First-principles data

HSE06-D3//r2SCAN+rVV10 run on BF3 adsorbed on fluorinated monoclinic HfO2(-111), with 18.3 F per nm², coverage 0.76 per nm², intact (remark: not checked against measurements; the surface is metastable, as it has a lower form; a bond of the surface opens) finished: adsorption energy (negative if bound) = -0.53 eV
r2SCAN+rVV10 run on OH adsorbate on clean α-quartz SiO2(0001), siloxane-terminated, molecularly adsorbed at 0.70 per nm² (remark: not checked against measurements; a bond of the surface opens) finished: adsorption energy (negative if bound) = -1.00 eV
ωB97M-V//r2SCAN+rVV10 run on dicobalt hexacarbonyl tert-butylacetylene adsorbed on amorphous Al2O3 with 7.2 OH per nm², molecularly adsorbed at 0.45 per nm² (remark: not checked against measurements; one small patch, and a learned potential made the glass; the surface is metastable, as it has a lower form) finished: adsorption energy (negative if bound) = -1.21 eV
RPBE-D3//r2SCAN+rVV10 run on SiF4 adsorbed on silicon (100)-(2×1) with one NH2 and one H on every dimer, the NH2 groups lined up on the same side of the row, molecularly adsorbed at 0.85 per nm² (remark: not checked against measurements) finished: adsorption energy (negative if bound) = -0.40 eV
rev-vdW-DF2//r2SCAN+rVV10 run on atomic H adsorbed on bare hexagonal La2O3(0001), surface coverage 0.83 /nm² (remark: not checked against measurements) finished: adsorption energy (negative if bound) = -0.87 eV, adsorption energy (against half a free H2 molecule) = 1.56 eV
r2SCAN+rVV10 run on iPrOH adsorbed on bare W(110), molecularly adsorbed at 0.88 per nm² (remark: this method missed its lab check) finished: adsorption energy (negative if bound) = -1.22 eV
optB88-vdW//rev-vdW-DF2 run on Mo(N(CH3)2)4 adsorbed on Mo(110) precovered with 9.1 NH per nm², surface cell area 1.75 nm² (remark: the same calculation in rev-vdW-DF2 missed its lab check on clean surfaces; the layer rearranges into a higher form than its reference, and a lower one may exist) finished: adsorption energy (negative if bound) = -1.28 eV
r2SCAN+rVV10 run on CoCp2 adsorbed on β-Si3N4(0001) with 6.0 NH2 and 6.0 NH per nm², molecularly adsorbed at 0.67 per nm² (remark: not checked against measurements) finished: adsorption energy (negative if bound) = -0.53 eV
RPBE//rev-vdW-DF2 run on N2H4* on NH-precovered Rh(111), 4.0 NH nm⁻², surface cell area 1.01 nm² (remark: the same calculation in rev-vdW-DF2 missed its lab check on clean surfaces) finished: adsorption energy (negative if bound) = -0.41 eV, change in adsorption energy from the clean surface (positive if weaker) = 0.19 eV
rev-vdW-DF2 run on phenol adsorbed on Ru(0001), with a full layer of H in fcc hollows, molecularly adsorbed at 0.99 per nm² (remark: not checked against measurements) finished: adsorption energy (negative if bound) = -0.58 eV